Calculations on Bi7SnRu16O48 (Cm) with r²SCAN yield a modulus of elasticity in shear of 64 GPa and an elastic modulus (E) of 167 GPa.
With r²SCAN, we obtain for a neutral nitrogen monovacancy in CaSrN2 (C2/m, #12) a change in net magnetic moment per vacancy of 0.96 μ_B.
With r²SCAN, we obtain for Sr3Zr2O7 (I4/mmm) a mean atomic volume of 14.9 Å³/atom.
Calculations on a (0001)-oriented surface of Pt3NaB (P6/mmm, #191) with RPBE yield a DFT (RPBE) adsorption energy for H* of -0.46 eV, a DFT (RPBE) adsorption energy for S* of -1.513 eV and a RPBE adsorption energy difference E_ads(H) − E_ads(S) of 1.06 eV.
Calculations on the (211) surface of In3GaBi4 (P-43m) with r²SCAN+rVV10 yield an E_surf of 0.49 J/m².
With r²SCAN+U+rVV10, we obtain for Sm2MnTiO6 (P21/c) a ρ_calc of 6.88 g/cc and a ΔE vs. competing phases of -27 meV atom⁻¹.
Calculations on TiPd4In3 (I4/mmm) with r²SCAN yield a modulus of elasticity in shear of 41 GPa and an elastic modulus (E) of 112 GPa.
With r²SCAN, we obtain for Y4Te3S2 (C2/m, #12) a magnetic moment per atom of 0.00 μB/atom.